Calculated properties

Compound	Symmetry	Case	measured	Functional	Result
B2 RuSc	Pm-3m	-	Young's modulus = 155 GPa (B2)	r2SCAN	shear modulus 57 GPa; Young's modulus 153 GPa
BeAcGe	P63/mmc	(10-12) facet	-	r2SCAN	r²SCAN adsorption energy E_ads of molecularly adsorbed CH4 -0.24 eV
Sr10O26P6	P-3	-	-	r2SCAN	ρ 4.14 g/cm3; energy relative to competing phases -7 meV/atom; crystal binding energy relative to isolated atoms 5.76 eV atom⁻¹
MoVLiO6	Cm	-	-	r2SCAN	ρ 3.96 g/cm3; energy relative to competing phases 11 meV/atom; crystal binding energy relative to isolated atoms 5.53 eV atom⁻¹